Calculated properties

According to DD-PBE0 on HSE06 geometries, a nearest-neighbor P_Si–Ga_Si pair in quartz (silica) [P3_221, no. 154] (charge +1, spin 1/2, about C1 symmetry, nucleus: O with 1 Si at 1.69 Å and 1 Ga at 1.92 Å, with the most spin) (remark: HSE06, which gave the structure, may spread the hole too far) has an a_iso(¹⁷O) of -66.8 MHz, a ¹⁷O dipolar hyperfine coupling T (A∥ = a_iso + 2T) of -136 MHz, an electric quadrupole interaction constant eQV_zz/h of O-17 of -14.7 MHz and a Voronoi atomic spin population ρ of 0.912 electrons. At the hybrid DFT (HSE06) level, near-interface H interstitial in HfO2/Ge(001) (2.3 Å into the Ge from interface 2, the lower (001) face of Ge against HfO2, bonded to 2 Ge at charge +1, bonded to 1 Ge at charge -1) (remark: one site in one model) shows a total spin magnetisation in charge state 0 of 1 μB, a d_min of the H atom (bond to Ge, q = 0) of 1.693 angstrom, an IAO charge of the H atom, charge state 0 of -0.06 e and a max. Hirshfeld spin per atom (Ge, q = 0) of 0.26 μB. At the r2SCAN ΔSCF on r2SCAN+rVV10 geometries level, a surface Zn atom (bonded to 3 O, and to Cl of the adsorbate; 1.3 Å below the adsorbate-free surface's top heavy atom) beside reacted Si2Cl6 (split into Cl5Si2 (on O) and Cl (on Zn)) on hydroxylated wz-ZnO(0001) (5.6 μ-OH nm⁻²) (coverage 0.92 per nm²) (remark: its lab check passed, but had no case like this; the slab has an unscreened polarization field; the slab's own field lowers the top's lines by roughly 0.2 eV against the substrate's; its calibration, in a metal, may not carry over; other products may be lower) shows a BE(Zn 2p3/2) relative to E_vac of the surface prior to adsorption (single-line experimental calibration) of 1024.42 eV. At the r2SCAN on HSE06 geometries level, a nearest-neighbor S_O–C_O pair in m-hafnium oxide (charge +1, spin 1/2, on the O site with 3 Hf at a mean 2.08 Å and the O site with 3 Hf at a mean 2.08 Å, about C1 symmetry, nucleus: O with 3 Hf at 2.04 to 2.14 Å, 2.77 Å from the atom with the most spin) (remark: in a test radical the isotropic part was over 25% off the all-electron value) shows an a_iso(¹⁷O) of -10.7 MHz and a ¹⁷O dipolar hyperfine coupling T (A∥ = a_iso + 2T) of -3.49 MHz. At the hybrid DFT (HSE06) level, Al on Zr's site next to W on Hf's site in HfZrO4 [Pc] (polar orthorhombic phase, Hf and Zr in alternate (001) planes, charge 0, spin 1/2, about C1 symmetry, nucleus: W with 7 O at 1.91 to 2.25 Å, part of the defect and with the most spin) (remark: transition-metal guests' couplings missed their lab check; the orbital term is left out, and may be large; the isotropic part lacks core polarization; in a test radical the isotropic part was over 25% off the all-electron value) shows an axial hyperfine parameter b for ¹⁸³W (with A∥ = a + 2b) of -34.7 MHz. At the rev-vdW-DF2 level, the dissociation of adsorbed Al(C2H5)3 into adsorbed Al(C2H5)2 and C2H5 on mixed Al/Rh-terminated RhAl(110) precovered with 15.8 aluminum atoms per nm² (1.01 nm² cell) (remark: this method missed its lab check on clean surfaces' barriers; the surface itself rearranges) shows an intrinsic activation energy of the surface step, from the adsorbed reactant of 0.01 eV, a saddle-point energy with respect to the gaseous reactant of -1.37 eV and an E_TS(covered) − E_TS(clean), both relative to the gas phase of 0.13 eV. At the rev-vdW-DF2 level, an antiparallel bilayer of H-WTe2 sliding from AbA BaB to AbA CbC stacking (sites lettered from the bottom, anions in capitals) (remark: not checked against measurements; sensitive to the choice of valence shells) shows a layer-layer binding energy in the AbA BaB registry of 24.02 meV/Å², an energy barrier along the sliding pathway from the AbA BaB-stacked structure of 50.98 meV per unit cell, an interlayer slip barrier per unit area from the AbA BaB-stacked structure of 4.722 meV/Å², a lateral sliding barrier from the AbA CbC-stacked structure of 2.04 meV per unit cell and a peak interfacial shear stress for layers sliding out of the AbA BaB configuration of 850 MPa. At the r2SCAN+rVV10 level, a ferroelectric o-phase (Pca21) HfO2 (001) layer between two grounded Ti-terminated TiN (111) contacts (8 cation planes thick, rock-salt TiN strained to fit the film, abrupt single-domain model, polarization counted from cubic fluorite, with 1/2 O removed for each outermost cation at its top interface) (remark: not checked against measurements; electrons in the film probably pin an interface's barrier; such voltages were far off in lab checks, mostly with the wrong sign) shows a V_bi at D = 0 (top electron barrier minus bottom) of -0.36 V. According to ωB97M-V//r2SCAN+rVV10, the reaction C2H5* → H* + C2H4(g) (β-hydride elimination; the group's β H atom goes to the C atom that bore the alkyl) at the two atoms of one dimer (C-C2H5 and C-H) on diamond(001)-2×1 with H on all other surface sites (1.01 nm² cell) (remark: not checked against measurements) has a net reaction energy to the desorbed, separated products of 1.05 eV. According to r2SCAN+rVV10//rev-vdW-DF2, adsorbed Ir atom on the Si-terminated (011) surface of IrSi (cell axes b < a < c) carrying 5.1 preadsorbed F per nm² (1.57 nm² cell) (remark: the same calculation in rev-vdW-DF2 missed its lab check on clean surfaces; the surface itself rearranges) has a formation energy relative to Ir(s) of 1.44 eV and a weakening of adsorption relative to the clean surface (positive if weaker) of 0.11 eV. According to HSE06 on r2SCAN geometries, an O atom (bonded to 3 In and 1 Zn; 2.14 Å from the defect) at an O vacancy with one H 3.4 Å away (charge -1; as H on metal; the missing O was bonded to 3 In and 1 Zn; the metals nearest to the vacant site are Zn at 1.6 Å, In at 1.9 Å, In at 1.9 Å, In at 2.8 Å and In at 3.4 Å) in indium zinc oxide (amorphous, 1 In per 1 Zn) (remark: such values missed their lab check; a learned potential made the glass; it may ionize in a larger cell; metals trap two of the electrons, and in HSE06 such forms are almost never as stable as charge +1) has a ¹⁷O quadrupole coupling constant (C_Q) of 3.47 MHz. At the r2SCAN-D4/SMD//B3LYP-D4 level, the oxidation of the Cd–Se bond in the CdSe cluster model Cd(OH)(H2O)2-SeH by Br2 in aqueous solution (3 further explicit waters, etchant at 1 mol/L, multistep oxidation) (remark: this method missed its lab check; a structure keeps a stray imaginary mode; includes the metal's uptake of water; the metal may hold too few waters) shows a Gibbs free energy of Int-1 referenced to reactants at infinite separation, bond whole, no new group besides water on the metal, T = 25 °C of -75.6 kJ/mol. According to r2SCAN+rVV10, a free-standing (010) film of 6 cation layers cut from polar orthorhombic (Pca21) HfO2 (polar axis c, 2×1 cell, bare, doped with 2 Al for Hf and 1 O vacancy per 53 Å² cell, dopants in the second cation layer at the face with the higher vacuum level before doping) (remark: not checked against measurements; the k-mesh can miss a band edge) has a vacuum level minus VBM at the face whose vacuum level was higher before doping of 7.75 eV, an ionisation energy at the face with the lower vacuum level before doping of 8.11 eV, an electron affinity at the face with the higher vacuum level before doping of 3.45 eV, an electron affinity of the surface that had the lower vacuum level before doping of 3.81 eV and a theoretical E_gap (counting any surface states) of 4.3 eV. At the DFT (r2SCAN) level, an O atom (bonded to 3 In; 3.32 Å from the defect) at interstitial H (charge -1; as H on metal; nearest metals In at 1.9 Å, In at 2.0 Å, Zn at 2.7 Å, In at 3.2 Å and In at 3.4 Å) in indium zinc oxide (amorphous, 5 In per 1 Zn) (remark: not checked against measurements; a learned potential made the glass; usually not the lowest form at this charge; without the cell's charged background, about 0.2 eV higher per unit of positive charge; with the core hole its sign may differ) shows an O 1s binding energy shift without final-state effects, relative to the O average in the defect-free film of -0.59 eV and an initial-state ΔBE(O 1s) vs. the same atom without the defect of -0.17 eV. According to hybrid DFT (HSE06), an O vacancy with added H near the interface of SiO2 on the polar faces of 4H-SiC (3.1 Å into the amorphous SiO2 from interface 1, the Si face, (0001), of 4H-SiC against SiO2) (remark: one site in one model; shallow levels aren't counted; its rebonding leaves an atom further out short of a bond) has a lowest-formation-energy charge state with the Fermi level at the valence band edge of 4H-SiC of 1 e and a defect charge state with the Fermi level at the conduction band edge of 4H-SiC of -1 e. According to r2SCAN-D4/SMD//B3LYP-D4, the aqueous cleavage of the Sn-O bond of Sn(OH)3-OSn(OH)3 (a cluster model of SnO2) by HF2⁻ (3 further explicit waters, etchant at 1 mol/L, a path on which the metal first binds the new group) (remark: this method missed its lab check; includes the metal's uptake of water; the metal may hold too few waters; forms with a further bridge, which can be much lower, were left out) has a ΔG of the product complex vs. separated reactants (25 °C) of -147.6 kJ/mol.